DFT results

[PET-OMAD-S (machine-learned potential)] Mg6Rh2Pt (P-3m1): GH = 34.77 GPa, aggregate Young's modulus Y (VRH) = 90.99 GPa, C11 = 151.8 GPa, C12 = 63.85 GPa, C13 = 36.89 GPa, C33 = 138.2 GPa
[SevenNet-l3i5+D3(BJ) (machine-learned potential)] Cd3Hg2Se4Te (Imm2): GH = 10.98 GPa, aggregate Young's modulus Y (VRH) = 30.49 GPa, Voigt-Reuss-Hill Poisson ratio ν_VRH = 0.388, vL (polycrystal) = 3.039 km/s, shear sound speed (polycrystalline) = 1.299 km/s, θD from the mean sound velocity = 140.4 K
[r²SCAN] Cs3TeO3F3 (R3): GH = 12.52 GPa, aggregate Young's modulus Y (VRH) = 33.37 GPa, C11 = 50.00 GPa, C12 = 25.89 GPa, C13 = 27.36 GPa
[r²SCAN] γ-copper monoiodide (F-43m): GH = 16.48 GPa, aggregate Young's modulus Y (VRH) = 43.98 GPa, C11 = 56.72 GPa, C12 = 37.98 GPa, C44 = 24.05 GPa [experiment: C11 45.1 GPa (sphalerite), C12 30.7 GPa (sphalerite), C44 18.2 GPa (sphalerite)]
[LDA] NaBa2O6I (Fm-3m): GH = 64.97 GPa, aggregate Young's modulus Y (VRH) = 161.4 GPa, C11 = 200.3 GPa, C12 = 56.44 GPa, C44 = 60.71 GPa
[PET-OMat-S (machine-learned potential)] Pt4NiCu5 (P4/mmm): GH = 56.19 GPa, aggregate Young's modulus Y (VRH) = 152.9 GPa, C11 = 279.0 GPa, C12 = 123.5 GPa, C13 = 165.2 GPa, C33 = 191.1 GPa
[MACE-MPA-0 (machine-learned potential)] Ir8Li3ZnGe4 (I4/mmm): GH = 73.21 GPa, aggregate Young's modulus Y (VRH) = 194.0 GPa, C11 = 275.2 GPa, C12 = 168.0 GPa, C13 = 122.3 GPa, C33 = 288.0 GPa
[r²SCAN] SrGeF6 (strontium hexafluorogermanate) (Fm-3m): GH = 20.64 GPa, aggregate Young's modulus Y (VRH) = 55.08 GPa, C11 = 145.3 GPa, C12 = 10.31 GPa, C44 = 6.61 GPa
[MACE-MPA-0 (machine-learned potential)] Ir5Zn3 (Cmmm): GH = 78.86 GPa, aggregate Young's modulus Y (VRH) = 212.2 GPa, Voigt-Reuss-Hill Poisson ratio ν_VRH = 0.345, vL (polycrystal) = 4.456 km/s, shear sound speed (polycrystalline) = 2.166 km/s, θD from the mean sound velocity = 298.6 K
[MACE-MPA-0 (machine-learned potential)] HfMnAg (I4mm) (remark: doubtful: it relaxed to a cell whose proportions differ from the given one's by over 8%): GH = 41.33 GPa, aggregate Young's modulus Y (VRH) = 108.8 GPa, C11 = 148.9 GPa, C12 = 85.43 GPa, C13 = 88.28 GPa, C33 = 98.75 GPa
[LDA] Rb2PdH6 (Fm-3m): GH = 7.83 GPa, aggregate Young's modulus Y (VRH) = 20.59 GPa, C11 = 28.24 GPa, C12 = 13.73 GPa, C44 = 8.23 GPa
[SevenNet-0 (machine-learned potential)] ScPtAu7 (Imm2): GH = 12.25 GPa, aggregate Young's modulus Y (VRH) = 35.66 GPa, Voigt-Reuss-Hill Poisson ratio ν_VRH = 0.455, vL (polycrystal) = 2.986 km/s, shear sound speed (polycrystalline) = 0.857 km/s, θD from the mean sound velocity = 111.2 K
[MACE-MPA-0 (machine-learned potential)] In5SnBi2AsTe (P1): GH = 11.62 GPa, aggregate Young's modulus Y (VRH) = 31.33 GPa, Voigt-Reuss-Hill Poisson ratio ν_VRH = 0.348, vL (polycrystal) = 2.891 km/s, shear sound speed (polycrystalline) = 1.394 km/s, θD from the mean sound velocity = 140.7 K
[PET-OMat-S (machine-learned potential)] LiRuC2O6 (R-3): GH = 48.60 GPa, aggregate Young's modulus Y (VRH) = 120.8 GPa, C11 = 209.6 GPa, C12 = 46.24 GPa, C13 = 29.69 GPa, C33 = 110.7 GPa
[PET-OMat-S (machine-learned potential)] LiZrPdAl (P-43m): GH = 46.45 GPa, aggregate Young's modulus Y (VRH) = 119.6 GPa, largest normal-mode wavenumber at the simulation cell's Brillouin-zone center = 454.4 1/cm, total energy with respect to the F-43m-ordered phase = 130.4 meV/atom, Voigt-Reuss-Hill Poisson ratio ν_VRH = 0.287, vL (polycrystal) = 5.130 km/s
[PET-MAD-S 1.6 (machine-learned potential)] K3Rb3H4Br2 (C2): GH = 6.92 GPa, aggregate Young's modulus Y (VRH) = 17.72 GPa, Voigt-Reuss-Hill Poisson ratio ν_VRH = 0.280, vL (polycrystal) = 3.030 km/s, shear sound speed (polycrystalline) = 1.675 km/s, θD from the mean sound velocity = 178.6 K
[PET-OMat-S (machine-learned potential)] CaCrCoC2 (I-4m2): GH = 52.04 GPa, aggregate Young's modulus Y (VRH) = 133.7 GPa, C11 = 262.1 GPa, C12 = 49.44 GPa, C13 = 48.34 GPa, C33 = 147.3 GPa
[PET-OMAD-S (machine-learned potential)] Zr5MoSi4 (P4/m): GH = 85.15 GPa, aggregate Young's modulus Y (VRH) = 212.0 GPa, C11 = 254.1 GPa, C12 = 87.96 GPa, C13 = 92.45 GPa, C33 = 199.9 GPa
[PET-OMat-S (machine-learned potential)] TiPd3Au2 (Cmmm): GH = 60.04 GPa, aggregate Young's modulus Y (VRH) = 159.8 GPa, Voigt-Reuss-Hill Poisson ratio ν_VRH = 0.331, vL (polycrystal) = 4.252 km/s, shear sound speed (polycrystalline) = 2.137 km/s, θD from the mean sound velocity = 283.0 K
[MACE-MPA-0+D3(BJ) (machine-learned potential)] C3H5AuClN (P21/m): GH = 3.25 GPa, aggregate Young's modulus Y (VRH) = 8.75 GPa, Voigt-Reuss-Hill Poisson ratio ν_VRH = 0.348
[MACE-MPA-0 (machine-learned potential)] Sr2AuAl (Amm2): GH = 13.32 GPa, aggregate Young's modulus Y (VRH) = 34.61 GPa, Voigt-Reuss-Hill Poisson ratio ν_VRH = 0.299, vL (polycrystal) = 2.989 km/s, shear sound speed (polycrystalline) = 1.601 km/s, θD from the mean sound velocity = 167.9 K
[SevenNet-l3i5 (machine-learned potential)] Cd2Hg2SeTe3 (P3m1): GH = 11.39 GPa, aggregate Young's modulus Y (VRH) = 30.84 GPa, C11 = 50.34 GPa, C12 = 30.87 GPa, C13 = 23.11 GPa, C33 = 61.26 GPa
[Stillinger-Weber (force field)] Cd3Zn4S3Te4 (R3m): GH = 27.24 GPa, aggregate Young's modulus Y (VRH) = 72.06 GPa, C11 = 110.3 GPa, C12 = 51.79 GPa, C13 = 44.85 GPa, C33 = 106.0 GPa
[Stillinger-Weber (force field)] Hg4SSeTe2 (P1): GH = 16.65 GPa, aggregate Young's modulus Y (VRH) = 44.87 GPa, largest normal-mode wavenumber at the simulation cell's Brillouin-zone center = 327.0 1/cm, total energy with respect to the I-42m-ordered phase = -0.890 meV/atom, Voigt-Reuss-Hill Poisson ratio ν_VRH = 0.348, vL (polycrystal) = 2.967 km/s
[PET-OMAD-S (machine-learned potential)] Hf5VC6 (C2/m): GH = 166.6 GPa, aggregate Young's modulus Y (VRH) = 405.0 GPa, Voigt-Reuss-Hill Poisson ratio ν_VRH = 0.216, vL (polycrystal) = 6.173 km/s, shear sound speed (polycrystalline) = 3.716 km/s, θD from the mean sound velocity = 539.7 K
[PET-OMAD-S (machine-learned potential)] HfNb2AlC2 (P63/mmc): GH = 118.0 GPa, aggregate Young's modulus Y (VRH) = 289.0 GPa, C11 = 319.1 GPa, C12 = 91.30 GPa, C13 = 113.7 GPa, C33 = 299.2 GPa
[PET-OMat-S (machine-learned potential)] Nb2Co3Sn2 (R3m): GH = 42.72 GPa, aggregate Young's modulus Y (VRH) = 117.9 GPa, C11 = 225.5 GPa, C12 = 146.8 GPa, C13 = 120.7 GPa, C33 = 246.3 GPa
[SevenNet-0 (machine-learned potential)] LuNi4Ga2Al (R-3m): GH = 24.67 GPa, aggregate Young's modulus Y (VRH) = 68.94 GPa, C11 = 197.0 GPa, C12 = 119.5 GPa, C13 = 86.99 GPa, C33 = 107.2 GPa
[CHGNet 0.3.0 (machine-learned potential)] SrNi4O8 (R-3m): GH = 10.70 GPa, aggregate Young's modulus Y (VRH) = 29.88 GPa, C11 = 87.28 GPa, C12 = 53.52 GPa, C13 = 23.76 GPa, C33 = 67.61 GPa
[PET-OMat-S (machine-learned potential)] Cd2Mg4Se3Te3 (P3m1): GH = 13.86 GPa, aggregate Young's modulus Y (VRH) = 37.14 GPa, C11 = 60.31 GPa, C12 = 29.10 GPa, C13 = 25.78 GPa, C33 = 66.15 GPa
[r²SCAN] La2Pd4Al3Si (P-4m2): GH = 20.36 GPa, aggregate Young's modulus Y (VRH) = 57.47 GPa, C11 = 159.2 GPa, C12 = 58.68 GPa, C13 = 103.0 GPa, C33 = 126.4 GPa
[PET-MAD-S 1.6 (machine-learned potential)] BaPbAs (P21/m): GH = 15.85 GPa, aggregate Young's modulus Y (VRH) = 40.77 GPa, Voigt-Reuss-Hill Poisson ratio ν_VRH = 0.286, vL (polycrystal) = 2.803 km/s, shear sound speed (polycrystalline) = 1.534 km/s, θD from the mean sound velocity = 156.5 K